According to r2SCAN meta-GGA, Tm2In (P6_3/mmc, No. 194) has an In-site Vzz of 1.73 ×10²¹ V/m², an indium electric field gradient (EFG) asymmetry parameter of 0.00, an In quadrupolar coupling magnitude of 32.3 MHz and a highest NQR transition frequency for In of 5.39 MHz.
At the r2SCAN meta-GGA level, Zr4FeAg (P4/mcc, No. 124) shows an Ag-site Vzz of -2.28 ×10²¹ V/m² and a silver electric field gradient (EFG) asymmetry parameter of 0.00.
At the r2SCAN meta-GGA level, La2Ni4As3P (P-4m2) shows a La-site Vzz of -0.98 ×10²¹ V/m², a lanthanum electric field gradient (EFG) asymmetry parameter of 0.10, a La quadrupolar coupling magnitude of 4.88 MHz, a highest NQR transition frequency for La of 1.05 MHz, a P-site Vzz of -4.84 ×10²¹ V/m² and a phosphorus electric field gradient (EFG) asymmetry parameter of 0.00.
At the r2SCAN+rVV10 level, Cs2HfI4Br2 (C2/m, No. 12) shows a Cs-site Vzz of -1.26 ×10²¹ V/m², a cesium electric field gradient (EFG) asymmetry parameter of 0.56, a Cs quadrupolar coupling magnitude of 0.104 MHz, a highest NQR transition frequency for Cs of 0.022 MHz, a Hf-site Vzz of -13.2 ×10²¹ V/m² and a hafnium electric field gradient (EFG) asymmetry parameter of 0.09.
According to r2SCAN meta-GGA, NbAs2 (C2/m) has a Nb-site Vzz of -5.87 ×10²¹ V/m², a niobium electric field gradient (EFG) asymmetry parameter of 0.32, a Nb quadrupolar coupling magnitude of 45.5 MHz and a highest NQR transition frequency for Nb of 7.51 MHz.
At the r2SCAN+U level, Ag4Cu2F9 (C2/c, No. 15) shows a Cu-site Vzz of -21.5 ×10²¹ V/m², a copper electric field gradient (EFG) asymmetry parameter of 0.72, a Cu quadrupolar coupling magnitude of 115 MHz and a highest NQR transition frequency for Cu of 62.0 MHz.
At the r2SCAN+U+rVV10 level, MnCrI4 (C2/m, No. 12) shows a Mn-site Vzz of -2.42 ×10²¹ V/m², a manganese electric field gradient (EFG) asymmetry parameter of 0.02, a Mn quadrupolar coupling magnitude of 19.3 MHz, a highest NQR transition frequency for Mn of 5.79 MHz, a Cr-site Vzz of 8.93 ×10²¹ V/m² and a chromium electric field gradient (EFG) asymmetry parameter of 0.07.
At the r2SCAN meta-GGA level, Y8RuAg2 (C2/m, No. 12) shows a Ru-site Vzz of -6.88 ×10²¹ V/m², a ruthenium electric field gradient (EFG) asymmetry parameter of 0.30, a Ru quadrupolar coupling magnitude of 76.5 MHz, a highest NQR transition frequency for Ru of 22.6 MHz, an Ag-site Vzz of -8.65 ×10²¹ V/m² and a silver electric field gradient (EFG) asymmetry parameter of 0.36.
At the r2SCAN+rVV10 level, C4H16In2N2S7Sb2 (C2/c, No. 15) shows a N-site Vzz of -1.68 ×10²¹ V/m², a nitrogen electric field gradient (EFG) asymmetry parameter of 0.99, a N quadrupolar coupling magnitude of 0.828 MHz, a highest NQR transition frequency for N of 0.825 MHz, an In-site Vzz of 3.85 ×10²¹ V/m² and an indium electric field gradient (EFG) asymmetry parameter of 1.
At the r2SCAN meta-GGA level, LaFeAl3 (Pm-3m) shows a La-site Vzz of -0.96 ×10²¹ V/m², a lanthanum electric field gradient (EFG) asymmetry parameter of 0.00, a La quadrupolar coupling magnitude of 4.78 MHz, a highest NQR transition frequency for La of 1.02 MHz, a Fe-site Vzz of 0.38 ×10²¹ V/m² and an iron electric field gradient (EFG) asymmetry parameter of 0.00.
According to r2SCAN meta-GGA, ScRhCuSi2 (I-4m2, No. 119) has a Cu-site Vzz of 2.35 ×10²¹ V/m², a copper electric field gradient (EFG) asymmetry parameter of 0.00, a Cu quadrupolar coupling magnitude of 12.5 MHz, a highest NQR transition frequency for Cu of 6.25 MHz, a Si-site Vzz of -0.90 ×10²¹ V/m² and a silicon electric field gradient (EFG) asymmetry parameter of 0.86.
At the r2SCAN meta-GGA level, Sr2Pd4In3Ge (P-4m2, No. 115) shows a Sr-site Vzz of 0.40 ×10²¹ V/m², a strontium electric field gradient (EFG) asymmetry parameter of 0.24, a Sr quadrupolar coupling magnitude of 2.92 MHz, a highest NQR transition frequency for Sr of 0.484 MHz, a Ge-site Vzz of -3.55 ×10²¹ V/m² and a germanium electric field gradient (EFG) asymmetry parameter of 0.00.
According to r2SCAN+rVV10, La6Si2AsTe3 (C2/m, No. 12) has a Si-site Vzz of 0.40 ×10²¹ V/m², a silicon electric field gradient (EFG) asymmetry parameter of 0.01, an As-site Vzz of 1.32 ×10²¹ V/m², an arsenic electric field gradient (EFG) asymmetry parameter of 0.62, an As quadrupolar coupling magnitude of 9.95 MHz and a highest NQR transition frequency for As of 5.28 MHz.
According to r2SCAN meta-GGA, Ti2Pd3Sb (C2/m) has a Sb-site Vzz of 22.3 ×10²¹ V/m², an antimony electric field gradient (EFG) asymmetry parameter of 0.20, a Sb quadrupolar coupling magnitude of 293 MHz and a highest NQR transition frequency for Sb of 87.3 MHz.
At the r2SCAN meta-GGA level, FrSbBrF3 (P-1, No. 2) shows a Fr-site Vzz of -2.62 ×10²¹ V/m², a francium electric field gradient (EFG) asymmetry parameter of 0.36, a Sb-site Vzz of -31.8 ×10²¹ V/m², an antimony electric field gradient (EFG) asymmetry parameter of 0.17, a Sb quadrupolar coupling magnitude of 417 MHz and a highest NQR transition frequency for Sb of 124 MHz.
According to r2SCAN meta-GGA, Hf2Rh2In (P4/mbm, No. 127) has a Hf-site Vzz of 22.1 ×10²¹ V/m², a hafnium electric field gradient (EFG) asymmetry parameter of 0.36, a Hf quadrupolar coupling magnitude of 1801 MHz, a highest NQR transition frequency for Hf of 381 MHz, a Rh-site Vzz of 7.49 ×10²¹ V/m² and a rhodium electric field gradient (EFG) asymmetry parameter of 0.68.
According to r2SCAN+rVV10, C17H15ClN2O5 (P-1, No. 2) has a Cl-site Vzz of 34.1 ×10²¹ V/m², a chlorine electric field gradient (EFG) asymmetry parameter of 0.15, a Cl quadrupolar coupling magnitude of 67.4 MHz and a highest NQR transition frequency for Cl of 33.8 MHz.
According to r2SCAN+U+rVV10, Tl6MnI8 (P-31m, No. 162) has a Tl-site Vzz of 6.73 ×10²¹ V/m², a thallium electric field gradient (EFG) asymmetry parameter of 0.09, a Mn-site Vzz of 0.60 ×10²¹ V/m², a manganese electric field gradient (EFG) asymmetry parameter of 0.00, a Mn quadrupolar coupling magnitude of 4.75 MHz and a highest NQR transition frequency for Mn of 1.43 MHz.
According to r2SCAN meta-GGA, Sc4Co2PtZn (R-3m, No. 166) has a Co-site Vzz of -0.55 ×10²¹ V/m², a cobalt electric field gradient (EFG) asymmetry parameter of 0.40, a Co quadrupolar coupling magnitude of 5.60 MHz, a highest NQR transition frequency for Co of 1.18 MHz, a Zn-site Vzz of -0.90 ×10²¹ V/m² and a zinc electric field gradient (EFG) asymmetry parameter of 0.84.
According to r2SCAN meta-GGA, Au3In (P6_3/mmc, No. 194) has an In-site Vzz of -4.44 ×10²¹ V/m², an indium electric field gradient (EFG) asymmetry parameter of 0.00, an In quadrupolar coupling magnitude of 82.9 MHz and a highest NQR transition frequency for In of 13.8 MHz.
According to r2SCAN meta-GGA, proustite Ag3AsS3 has an Ag-site Vzz of -15.2 ×10²¹ V/m², a silver electric field gradient (EFG) asymmetry parameter of 0.67, an As-site Vzz of -17.1 ×10²¹ V/m², an arsenic electric field gradient (EFG) asymmetry parameter of 0.00, an As quadrupolar coupling magnitude of 128 MHz and a highest NQR transition frequency for As of 64.1 MHz.
According to r2SCAN meta-GGA, Lu2Cr2C3 (C2/m) has a Lu-site Vzz of -18.6 ×10²¹ V/m², a lutetium electric field gradient (EFG) asymmetry parameter of 0.62, a Lu quadrupolar coupling magnitude of 1573 MHz, a highest NQR transition frequency for Lu of 324 MHz, a Cr-site Vzz of 1.93 ×10²¹ V/m² and a chromium electric field gradient (EFG) asymmetry parameter of 0.87.
At the r2SCAN+rVV10 level, Na3Ag2Br5 (I4/mmm, No. 139) shows an Ag-site Vzz of -0.52 ×10²¹ V/m² and a silver electric field gradient (EFG) asymmetry parameter of 0.00.
According to r2SCAN+rVV10, C42H30N2O2 (P-1, No. 2) has an O-site Vzz of -17.2 ×10²¹ V/m², an oxygen electric field gradient (EFG) asymmetry parameter of 0.95, an O quadrupolar coupling magnitude of 10.7 MHz, a highest NQR transition frequency for O of 2.85 MHz, a N-site Vzz of -10.0 ×10²¹ V/m² and a nitrogen electric field gradient (EFG) asymmetry parameter of 0.24.